With TM, we obtain for the (110) face of NbMoCr2C2 (space group P4mm) (thickness t = 6.5 Å) a DOS within ~0.2 eV of EF of 0.731 states/eV per atom.

With HSEsol, we obtain for Ca3GeN (space group Pm-3m) a DOS within ~0.4 eV of EF of 0.545 states/eV per atom.

Calculations on InAlBP3 (space group Pmn21) with DFT (LDA) (remark: doubtful: it includes the strain energy of another functional's geometry) yield a heat of formation of -0.22 eV atom⁻¹.

Calculations on La2ScFeO6 (space group P-1) with PBEsol+DMFT (remark: not the ground state) yield a maximum dynamically screened moment of a d shell in the paramagnetic state of 4.681 μB and a largest instantaneous d-electron local moment of 4.711 μB.

With r²SCAN+SOC, we obtain for Ca2MgIn6 (space group P-3m1) (remark: doubtful: it includes the strain energy of another functional's geometry) a heat of formation of -0.37 eV atom⁻¹.

With MVS, we obtain for the (10-11) face of Au7Ag6 (space group R-3m) (thickness t = 13.9 Å) a work function φ of 4.34 eV.

With DFT-r2SCAN, we obtain for Br_S in Ga2S2Te (space group I41md) (1/12 substitution) a unit cell dimension a of 7.227 Å, a c-axis length of 10.24 Å, an average distance from the dopant site to its 3 nearest neighbors of 2.660 Å and a change in average atomic volume of 2.581 %.

With DFT-PBEsol, we obtain for Li_Bi in Ba2BiTaO6 (space group R-3) (1/4 substitution) (remark: doubtful: the moment doesn't fit the electron count, so bands are partly filled on this k-mesh) a total magnetic moment per cell of 1 μB and a maximum atom-resolved spin moment of 0.056 μB.